First-principles data

Q: What does r2SCAN+U+rVV10 give for Rb2WOCl5 in I4mm?
A: The m* of holes parallel to the (001) plane is 6.8 m0 and the effective mass of holes in the c direction is 29 m0.

Q: What does r2SCAN+rVV10 give for Cs3KH4 in Cmmm?
A: The hole eff. mass (a direction) is 0.69 m0, the effective mass of holes in the c direction is 0.69 m0 and the effective mass of holes in the b direction is 1.3 m0.